DFT results

transition-state theory on r²SCAN+rVV10 (no better than guessing on published processes) gives the initial uptake of MoO2Cl2 after the inhibitor (dimethylamino)trimethylsilane (100 Pa; a layer with a one-molecule gap in each cell wherever it stays) on clean C54-TiSi2(001) relative to a-HfO2 with a surface coverage of 6.7 OH nm⁻² (precursor at 10 Pa) (remark: this method missed its lab check on sticking probabilities; first steps on ideal surfaces, not a film's selectivity; one patch of a glass that a learned potential made; the slab has a lower form; this approach missed its lab check on selectivity) an orders of magnitude in uptake-rate ratio, TiSi2(001) over HfO2, at 250 °C of 0.0.